Computed values

## reaction Ru(cymene)(tmm)* → Ru(cyclo[C(CH(CH3)2)CHCHC(CH2)CHCH])(tmm)* + H* on Ru(0001) precovered with 7.5 CO per nm², 1.59 nm² cell, cymene: p-cymene, tmm: trimethylenemethane
optB88-vdW//rev-vdW-DF2 results
remark: the same calculation in rev-vdW-DF2 missed its lab check on clean surfaces' barriers
activation barrier from the adsorbed reactant: 0.82 eV
energy of the transition state less that on the clean surface, both relative to the gas: 0.31 eV

## a-InGaZnO₄, Ga atom (neighbours O at 1.88, 1.92, 1.97 and 2.05 Å; H at 1.63 Å; nearest metal Zn at 2.97 Å; 1.63 Å from the defect) at an O vacancy with one H 4.1 Å away (charge -1; as H on metal; the missing O was bonded to 2 Ga and 1 Zn; the metals nearest to the vacant site are In at 2.0 Å, In at 2.1 Å, In at 2.4 Å, Ga at 2.8 Å and Ga at 3.5 Å)
HSE06 on r²SCAN geometries results
remark: such values missed their lab check; a learned potential made the glass; it may ionize in a larger cell; metals trap two of the electrons, and in HSE06 such forms are almost never as stable as charge +1
quadrupole coupling C_Q of ⁷¹Ga: -26.1 MHz
field-gradient asymmetry η: 0.29

## hydroxylated α-Al₂O₃(0001) surface with 15.3 nm⁻² of bridging OH, reaction O-H* + O-W(NtBu)2(NMe2)* → (O)2W(NtBu)2* + HNMe2 (later ligand exchange; following O-H* + W(NtBu)2(NMe2)2 → O-W(NtBu)2(NMe2)* + HNMe2; the grafted W is bonded to one O and two OH of the surface), 1.37 nm² cell
r²SCAN+rVV10 results
zero-point correction to the activation barrier: -0.11 eV

## amorphous SiO₂ with a free OH density of 1.4 nm⁻², etch step (*O)3Si(OH) + HF(g) + H2O(g) → (*O)2SiF(OH) + *OH + H2O(g) (HF breaking the Si-O back bond, with H2O as the proton's relay), at the Si that starts bonded to O at 1.62, O at 1.63, O at 1.65 and O at 1.66 Å, whose 1.66 Å bond breaks, 1.45 nm² cell
HSE06-D3(BJ)//r²SCAN+rVV10 with a ωB97M-V cluster correction results
remark: not checked against measurements; one patch of a glass that a learned potential made; one site of one small amorphous model; the surface is metastable, as it has a lower form
co-adsorption energy of both molecules before reaction (negative if bound): -1.19 eV

## molybdenum (Im3̄m, No. 229), substitutional Al-P pair (both on Mo sites), 108-site supercell, 4.47 Å apart, on lattice sites 4.46 Å apart, sharing 2 host neighbours
RPBE on rescaled r²SCAN geometries results
remark: the same calculation in r2SCAN missed its lab check on indium's pairs in Cu and Ag; may not be converged with the k-mesh
binding energy (positive if they attract): -0.006 eV

## monoclinic zirconia (P2₁/c, No. 14), germanium dopant on a zirconium site next to a silicon dopant on a zirconium site (GeZr–SiZr), charge +1, C1 symmetry, local vibrational mode: the highest of 3, mainly a stretch of O-Si
RPBE at r²SCAN's lattice results
remark: its lab check passed, but had no case like this
harmonic wavenumber: 914 cm-1

## CdI2-type hafnium disulfide, molybdenum dopant on a hafnium site (MoHf)
DD-RSH-CAM results
distance from the Mo atom to its nearest neighbour, S (charge +2): 2.25 Å
displacement of the Mo atom from the lattice site (charge +2): 0.43 Å
distance from the Mo atom to its nearest neighbour, S (charge +1): 2.22 Å
displacement of the Mo atom from the lattice site (charge +1): 0.31 Å
distance from the Mo atom to its nearest neighbour, S (charge 0): 2.44 Å
displacement of the Mo atom from the lattice site (charge 0): 0.01 Å

## gas-phase dissociation Ge(hmds)(OH)⁻ → Ge(hmds)⁻ + OH, hmds: bis(trimethylsilyl)amido
ωB97M-V//ωB97X-D3(BJ) results
remark: not checked against measurements
dissociation energy at 0 K: 4.03 eV

## aqueous conversion of [Ba(C4H4O6)(H2O)6] (distorted tricapped trigonal prismatic, singlet, ligand bound by 2 alcohol OH and 1 carboxyl O, protonated at coordinated alcohol O ×2) to [Ba(C4H4O6)(H2O)5] (dodecahedral, singlet, ligand bound by 2 alcohol OH and 1 carboxyl O, protonated at coordinated alcohol O ×2), balanced by liquid water; ligand, in any protonation state: L-tartrate
LC-ωPBE-D3(BJ)/SMD//B3LYP-D4 with no outer waters results
remark: not checked against measurements
standard Gibbs energy change at 25 °C: -6.1 kJ/mol

## 4H-SiC (P63mc), P on Si's site next to vanadium (V, which isn't a vacancy) on Si's site, 4H polytype, charge 0, spin 1, on the quasi-cubic site of Si and the quasi-cubic site of Si, about C1 symmetry, nucleus: C with 3 Si at 1.84 to 1.85 Å and 1 V at 2.05 Å, 2.05 Å from the atom with the most spin
r²SCAN on HSE06 geometries results
remark: in a test radical the isotropic part was over 25% off the all-electron value
isotropic ¹³C hyperfine coupling a: -11.8 MHz
axial ¹³C hyperfine coupling b (A∥ = a + 2b): 0.55 MHz

## diamond-cubic Ge (Fd-3m), Sb on Ge's site next to a vacancy of Ge, at the measured lattice, charge -1, spin 1, about C3v symmetry, nucleus: Ge with 3 Ge at 2.48 to 2.50 Å, with the most spin, mean of 3 alike
HSE06 hybrid DFT results
remark: the ground state is unsure; probably depends on the cell's size; the isotropic part lacks core polarization
isotropic ⁷³Ge hyperfine coupling a: -85.8 MHz
axial ⁷³Ge hyperfine coupling b (A∥ = a + 2b): -5.03 MHz

## HfO2 (Pca21), Sc on Hf's site next to Si on Hf's site, charge 0, spin 1/2, about C1 symmetry, nucleus: Sc with 7 O at 2.03 to 2.57 Å, part of the defect, 2.57 Å from the atom with the most spin
r²SCAN on HSE06 geometries results
remark: not checked against measurements; a lower, rearranged state exists; the electron may be partly the host's own
quadrupole coupling eQVzz/h of ⁴⁵Sc: -33.4 MHz

## InAl₃As₄ (P4̄3m, No. 215), lead dopant on an indium site (PbIn), an ordered alloy
DD-RSH-CAM results
remark: spin-orbit coupling matters here, and is left out; this method missed its lab check
transition level above valence band (+1/0): 1.63 eV
transition level below conduction band (+1/0): 0.62 eV
transition level above valence band (0/-1): 1.98 eV
transition level below conduction band (0/-1): 0.27 eV

## SiH3CH3 adsorbed on Ru/Si-terminated CsCl-type RuSi(110) precovered with 7.2 Cl per nm², 0.97 nm² cell
rev-vdW-DF2 results
remark: the layer rearranges into a higher form than its reference, and a lower one may exist
shortest bond from adsorbate Si to surface Ru: 2.52 Å
shortest bond from adsorbate H to surface Ru: 1.67 Å
C-H bond length within the adsorbate: 1.10 Å
C-Si bond length within the adsorbate: 1.87 Å
longest Si-H bond length within the adsorbate: 1.71 Å

## indium zinc oxide (amorphous, 5 In per 1 Zn), O atom (bonded to 3 In; 3.69 Å from the defect) at an O vacancy holding one H (charge -1; as H on metal; the missing O was bonded to 4 In; nearest metals In at 1.9 Å, In at 2.0 Å, In at 2.3 Å, In at 2.9 Å and Zn at 3.7 Å)
HSE06 on r²SCAN geometries results
remark: such values missed their lab check; a learned potential made the glass; it may ionize in a larger cell; metals trap two of the electrons, and in HSE06 such forms are almost never as stable as charge +1
quadrupole coupling C_Q of ¹⁷O: 4.77 MHz

## CdTe (F-43m) with Na on 3.12% of the Cd sites (4.5×10²⁰ cm⁻³), periodic array of neutral dopants, at the undoped r2SCAN+rVV10 lattice, no spin-orbit coupling
HSE06 on r²SCAN geometries results
remark: not checked against measurements
Fermi level below the valence band edge (undoped host with as many holes in jellium): 0.133 eV